Sigma-3 (112)[1-10] symmetric tilt grain boundary in face-centred cubic Ir | DFT-r2SCAN | largest interstitial site radius, taken to the nearest atomic centre rather than the atom's surface: 2.07 Å
TiSi2 in Cmcm, Ti vacancy | RPBE + transition-state theory with r²SCAN vibrations (remark: the same calculation in r2SCAN missed its lab check on diffusion in compounds; a lower path may exist) | log10(D_defect,b / cm² s⁻¹) at 300 °C: -50.5
one oxygen atom adsorbed on the bare (0001) face of β-phase Si3N4 | transition-state theory on rev-vdW-DF2 with r²SCAN+rVV10's prefactor (remark: the same calculation in r2SCAN+rVV10 missed its lab check on barriers; the surface is metastable, as it has a lower form) | adatom hop rate per path along the easy diffusion direction at 25 °C: 5.7e-11 s⁻¹ | adatom hop rate per path along the easy diffusion direction at 100 °C: 2.6e-06 s⁻¹ | adatom hop rate per path along the easy diffusion direction at 250 °C: 0.54 s⁻¹ | adatom hop rate per path along the easy diffusion direction at 400 °C: 480 s⁻¹
an O vacancy near the interface of amorphous SiO2 on amorphous InGaZnO4, 6.3 Å into the amorphous InGaZnO4 from interface 2, at a site bonded to 2 In + 2 Zn | DFT-HSE06 (remark: one site in one model) | integrated spin density in charge state 0: 0.00 μ_B | nearest Zn–Zn spacing across the vacancy for q = 0: 2.66 Å
InGaZnO4 in P2/m, N at the O position, ordered-cation cell, O site, neighbours 2 Ga + 2 Zn, d_avg = 2.03 Å, M = 2 μB (q = +1), M = 1 μB (q = 0), metastable at q = +1 | HISS + one-dimensional multiphonon theory with HSE06 coupling (remark: one charge is never the lowest (negative U); near or past the s-wave limit, so it only shows fast capture; such values missed their lab check badly, and real capture can be far faster) | direct multiphonon hole capture cross-section at 300 K, charge state 0: 2e-14 cm²
Si(100)-(2×1):Cl with Cl–Si–Si–Cl dimers, O atom (in C4H8O; bonded to C, and to Si of the surface) of reacted butanal (inserted into a surface Si-Si bond), θ = 0.85 nm⁻² | HSE06 ΔSCF on r²SCAN+rVV10 geometries (remark: other products may be lower) | O 1s binding energy (referenced to the vacuum level of the adsorbate-free surface, calibrated to one measured line): 537.15 eV
Al in place of one Ir atom 0.3 Å below the Al/Ir-terminated IrAl(110) surface | RPBE on rescaled rev-vdW-DF2 geometries (remark: the same calculation in rev-vdW-DF2 missed its lab check on pure metals) | Al_Ir defect formation energy with chemical potentials from solid Al and solid Ir: 0.30 eV | impurity segregation energy, E(this site) − E(same site type 4.4 Å deep): -1.50 eV
[SiO2(C2H5O2)(OH)]2− in water, tetrahedral, singlet, ligand bound by 1 alcohol O, protonated at alcohol O; ligand, in any protonation state: ethylene glycol | B3LYP-D4/C-PCM with no outer waters | bond length from Si to the ligand's alcohol O: 1.711 Å | shortest bond length from Si to oxo: 1.593 Å | longest bond length from Si to oxo: 1.607 Å | bond distance between silicon and the hydroxyl oxygen: 1.699 Å
O atom loss from gaseous TiOF to form TiF | ωB97M-V//ωB97X-D3(BJ) (remark: not checked against measurements) | dissociation energy at 0 K: 6.70 eV
the gas-phase reaction MoOF4 + H2 → Mo(O)HF3 + HF | CCSD(T)//PBE0-D3(BJ) (remark: not checked against measurements) | reaction enthalpy ΔH_r at T = 298 K: 93.7 kJ mol⁻¹
amorphous SiO2 with 4.1 OH per nm², reaction O-H* + SiMe(OMe)3 → O-SiMe(OMe)2* + MeOH (first ligand exchange), 1.45 nm² cell | HSE06-D3(BJ)//r²SCAN+rVV10 with a ωB97M-V cluster correction (remark: not checked against measurements; one patch of a glass that a learned potential made) | initial-state adsorption energy ΔE_ads (negative if energetically favourable): -1.33 eV | ΔE_rxn (separated reactants → separated products): -0.89 eV | relative energy of the adsorbed product state before desorption (separated reactants = 0): -1.26 eV | desorption energy of the gas-phase product: 0.37 eV
gaseous TaCl(OH), name: chloro(hydroxo)tantalum | ωB97X-D3(BJ) (remark: a ground state's spin is unsure) | net Hirshfeld charge on the Ta atom: 0.37 e | net Hirshfeld charge on the Cl atom: -0.23 e | Hirshfeld charge on the OH ligand: -0.15 e | unpaired spin population on tantalum from Hirshfeld analysis: 2.95 | unpaired spin population on chlorine from Hirshfeld analysis: 0.03 | integrated spin density on the OH ligand (Hirshfeld partitioning): 0.02
the gas-phase reaction Si(NMe2)3(O2CH) → Si(NMe2)3 + O2CH | PBE0-D3(BJ) (remark: not checked against measurements) | bond dissociation enthalpy at 298 K: 495.4 kJ mol⁻¹ | ΔS of reaction at T = 298 K and p = 1 bar: 195 J/(mol K)
bare W(110), bis(cyclopentadienyl)dimethylhafnium adsorbed on a full inhibitor layer of butanethiol (bound by BuSH → C4H9* + S* + ½ H2; 2.7 per nm²), less one molecule per cell,, 1.48 nm² cell | r²SCAN+rVV10 | d(C_ads–W_surf), shortest: 2.54 Å | height of the precursor Hf atom above the topmost heavy atom of the undisturbed layer: 0.3 Å | Bader net charge of the adsorbate: -0.02 e
WOF(ads) → WO(ads) + F(ads) on Si-terminated tetragonal WSi2(112) | RPBE//rev-vdW-DF2 (remark: this method puts whole depositions too far uphill) | energy of reaction with all species adsorbed separately: -0.55 eV
diffusion of the Cu vacancy along the (211) twin boundary in θ-CuAl2 | DFT-PBEsol (remark: not checked against measurements) | E_m along [01-1]: 0.88 eV | in-plane diffusion barrier ⊥ [01-1]: 0.88 eV | minimum migration barrier over directions, relative to the bulk value: 0.10 eV | migration barrier in the easiest direction minus the bulk's, plus the segregation energy: -0.23 eV
an adlayer of NH on Pt(111), 1.29 nm² cell | r²SCAN+rVV10//rev-vdW-DF2 (remark: the surface itself rearranges; at best metastable in rev-vdW-DF2; lies above a mixture of thinner and denser layers in rev-vdW-DF2) | integral formation energy per adsorbate at 12.4 nm⁻², NH3(g)/H2(g) references: 1.37 eV
bare noncrystalline Al2O3, reaction [C4H12NSi]* + Hf(NMe2)4 → NMe2* + [C4H12NSi]Hf(NMe2)3* (Hf(NMe2)4 = tetrakis(dimethylamido)hafnium) at a full inhibitor layer of (dimethylamino)trimethylsilane (bound by SiMe3(NMe2) → SiC4H12N* + CH3*; 0.9 per nm²), in-plane cell area 1.11 nm², pressure of the gas 10 Pa | transition-state theory on r²SCAN+rVV10 (remark: not checked against measurements; a higher saddle may lie on the way; an unconfirmed saddle; one patch of a glass that a learned potential made; with estimated vibrations) | Arrhenius activation energy E_a with the adsorbed state as initial state, T = 250 °C: 1.14 eV | log10 of the pre-exponential factor for the reaction from the adsorbed state in s⁻¹ at 250 °C: 10.7 | log10 k_fwd (k_fwd in s⁻¹, adsorbed reactant) at 250 °C: -0.2 | log10 of the rate constant of the reverse reaction in s⁻¹ at 250 °C: 3.0 | log10 of the site-normalized forward reaction rate in s⁻¹ at 250 °C, treating the reaction as irreversible: -5.8
ZrGa2 in Cmmm, r2SCAN-relaxed structure, a < c < b | LAK + Boltzmann transport with a constant relaxation time (remark: the same calculation in r2SCAN missed its lab check on Hall coefficients for a constant mean free path; a component's sign depends on the scattering that is assumed) | ordinary low-field Hall coefficient R_H for B ∥ a at 295 K (negative for electrons): -3.06 ×10⁻¹⁰ m³/C | low-field ordinary Hall constant at 295 K for a field applied along the b direction (positive if hole-like): 2.79 ×10⁻¹⁰ m³/C | weak-field ordinary Hall constant at 295 K for a c-axis field (positive if hole-like): 3.00 ×10⁻¹⁰ m³/C | directionally averaged low-field Hall coefficient R_0 at T = 295 K: 0.908 ×10⁻¹⁰ m³/C
gaseous SiHBr3, p = 10 Pa, p(N2) = 100 Pa | unimolecular rate theory on r²SCAN-D4//PBE0-D3(BJ) (remark: the same calculation in ωB97M-V missed its lab check on main-group rates) | log10 of the total unimolecular decomposition rate constant in s⁻¹ at 100 °C, one-step channels: -18.7 | log10 of the total unimolecular decomposition rate constant in s⁻¹ at 200 °C, one-step channels: -11.9 | log10 of the total unimolecular decomposition rate constant in s⁻¹ at 300 °C, one-step channels: -7.5 | log10 of the total unimolecular decomposition rate constant in s⁻¹ at 400 °C, one-step channels: -4.5 | temperature giving a total first-order rate constant of 0.01 s⁻¹ for one-step unimolecular decomposition: 525 °C
CaCoSi in P4/nmm, relaxed using the r2SCAN functional | DFT-r2SCAN (remark: without dispersion, so weakly bound layers or chains may lie too far apart) | ballistic conductance per unit area across the (001) plane: 0.491 ×10¹⁵ S/m² | ballistic conductance per unit area across the (100) plane: 0.394 ×10¹⁵ S/m² | ballistic conductance per unit area across the (110) plane: 0.436 ×10¹⁵ S/m² | ballistic conductance per unit area across the (101) plane: 0.442 ×10¹⁵ S/m² | ballistic conductance per unit area across the (111) plane: 0.448 ×10¹⁵ S/m²
full-Heusler Au2ScAl | PBEsol + Boltzmann transport (remark: the same calculation in r2SCAN missed its lab check; the phonons aren't converged; the lattice has imaginary phonons at 295 K in one or more functionals; the mean free path is too short for Boltzmann transport to be reliable) | phonon-limited electron mean free path at 295 K, calculated as ρλ divided by the phonon-limited resistivity: 2.59 nm | current-weighted electron mean free path at 295 K: 2.98 nm
amorphous In-Ga-Zn-O (In:Ga:Zn = 2:1:3), O atom (bonded to 2 In and 2 Zn; 3.05 Å from the defect) at an O vacancy (charge 0; the missing O was bonded to 1 In, 1 Ga and 2 Zn; nearest metals Ga at 1.7 Å, In at 1.9 Å, Zn at 2.0 Å, Zn at 2.6 Å and Ga at 2.8 Å) | LAK on r²SCAN geometries (remark: such values missed their lab check; a learned potential made the glass; it may ionize in a larger cell) | ¹⁷O quadrupolar coupling constant C_Q: 3.06 MHz
a parallel bilayer of WS2 in AbA AbA stacking, under a vertical pressure of 4 GPa, sites lettered from the bottom, anions in capitals | optB86b-vdW (remark: not checked against measurements; sensitive to the choice of valence shells) | stacking energy (enthalpy) relative to AbA BcB: 188.02 meV per unit cell | interlayer distance between facing atomic planes: 3.296 Å